Simulation summary

r2SCAN run on ZnO (F-43m) finished: G_VRH = 41.88 GPa, E_VRH = 115.2 GPa, C11 = 179.8 GPa, C12 = 140.0 GPa, C44 = 68.57 GPa [experimental value: ZnO (P63mc): shear modulus 46 GPa (polycrystal, 298 K), Young's modulus 123.5 GPa (ceramic, pore-free)]
PBE run on Hf3Zr2C4N (Cm, #8), biaxially strained by -3% in the (100) plane finished: near-Fermi-level density of states (DOS, window half-width ≈ 0.2 eV) = 0.158 states/eV per atom
PBEsol run on Sn7Si5 (P3m1, #156) finished: unit-cell edge length a = 4.248 Å, lattice parameter c = 21.46 Å, D_calc = 4.808 g/cm³, mean nearest-neighbour (NN) spacing = 2.588 Å, min. Sn–1NN distance = 2.599 Å, maximum first-shell bond length around tin = 2.785 Å
r2SCAN run on MgLaLuGe2 (Cmmm, #65) (remark: doubtful: it includes the strain energy of another functional's geometry) finished: formation energy from the elements = -0.80 eV per atom